First-principles data

Crystal, Symmetry, Theory, Result
W2V5Nb2, "P-1, triclinic", r2SCAN, Nb 4d orbital occupancy per atom 4.4; occupied Nb 4d band center relative to the Fermi level -1.91 eV; V 3d orbital occupancy per atom 3.9; occupied V 3d band center relative to the Fermi level -1.39 eV; W 5d orbital occupancy per atom 5.0; occupied W 5d band center relative to the Fermi level -2.38 eV
Sc6CO5, C2/m, r2SCAN, Sc 3d orbital occupancy per atom 1.7; occupied Sc 3d band center relative to the Fermi level -4.11 eV; C 2p orbital occupancy per atom 3.4; occupied C 2p band center relative to the Fermi level -3.46 eV; O 2p orbital occupancy per atom 5.0; occupied O 2p band center relative to the Fermi level -7.01 eV
C14H18N12O8Zn, "P-1, triclinic", r2SCAN+rVV10, Zn 3d orbital occupancy per atom 10; VBM-referenced center of mass of the occupied Zn 3d partial DOS -3.74 eV; C 2p orbital occupancy per atom 2.5; VBM-referenced center of mass of the occupied C 2p partial DOS -5.45 eV; O 2p orbital occupancy per atom 4.9; VBM-referenced center of mass of the occupied O 2p partial DOS -3.22 eV
Al6GaZn5, "P2/m, monoclinic", r2SCAN, Al 3p orbital occupancy per atom 2.5; occupied Al 3p band center relative to the Fermi level -4.55 eV
elpasolite-type InAgCs2F6, -, r2SCAN, In 5p orbital occupancy per atom 0.6; VBM-referenced center of mass of the occupied In 5p partial DOS -4.91 eV; F 2p orbital occupancy per atom 5.7; VBM-referenced center of mass of the occupied F 2p partial DOS -3.38 eV
NaBiSnCl6, P-31c, r2SCAN+rVV10, Bi 6s orbital occupancy per atom 2.0; VBM-referenced center of mass of the occupied Bi 6s partial DOS -9.86 eV; Bi 6p orbital occupancy per atom 1.8; Sn 5s orbital occupancy per atom 1.9; VBM-referenced center of mass of the occupied Sn 5s partial DOS -4.77 eV; Sn 5p orbital occupancy per atom 1.3
potassium tetraperoxoniobate, "I-42m, tetragonal", r2SCAN, K 3p orbital occupancy per atom 6.0; VBM-referenced center of mass of the occupied K 3p partial DOS -12.15 eV; Nb 4d orbital occupancy per atom 2.4; VBM-referenced center of mass of the occupied Nb 4d partial DOS -3.77 eV; O 2p orbital occupancy per atom 4.4; VBM-referenced center of mass of the occupied O 2p partial DOS -3.33 eV
Ga2NiMn, "P4/mmm, tetragonal", r2SCAN, Mn 3d orbital occupancy per atom 5.8; occupied Mn 3d band center relative to the Fermi level -2.51 eV; Ni 3d orbital occupancy per atom 8.9; occupied Ni 3d band center relative to the Fermi level -2.19 eV; Ga 4s orbital occupancy per atom 1.1; occupied Ga 4s band center relative to the Fermi level -7.62 eV
Zn5Pd7La, "Imm2, orthorhombic", r2SCAN, La 5d orbital occupancy per atom 2.2; occupied La 5d band center relative to the Fermi level -3.09 eV; La 4f orbital occupancy per atom 0.2; occupied La 4f band center relative to the Fermi level -2.27 eV; Pd 4d orbital occupancy per atom 9.5; occupied Pd 4d band center relative to the Fermi level -2.89 eV
MnTi6As2, "P-62m, hexagonal", r2SCAN, Ti 3d orbital occupancy per atom 3.0; occupied Ti 3d band center relative to the Fermi level -1.56 eV; Mn 3d orbital occupancy per atom 5.9; occupied Mn 3d band center relative to the Fermi level -2.22 eV; As 4s orbital occupancy per atom 1.6; occupied As 4s band center relative to the Fermi level -11.96 eV
yttrium scandate, "P63cm, hexagonal", r2SCAN, Y 4d orbital occupancy per atom 1.2; VBM-referenced center of mass of the occupied Y 4d partial DOS -2.15 eV; Sc 3d orbital occupancy per atom 1.2; VBM-referenced center of mass of the occupied Sc 3d partial DOS -2.54 eV; O 2p orbital occupancy per atom 5.0; VBM-referenced center of mass of the occupied O 2p partial DOS -1.78 eV
ZrCu2Ca2S5, "C2/m, monoclinic", r2SCAN, Cu 3d orbital occupancy per atom 9.7; VBM-referenced center of mass of the occupied Cu 3d partial DOS -2.30 eV; Zr 4d orbital occupancy per atom 2.7; S 3p orbital occupancy per atom 5.0; VBM-referenced center of mass of the occupied S 3p partial DOS -3.52 eV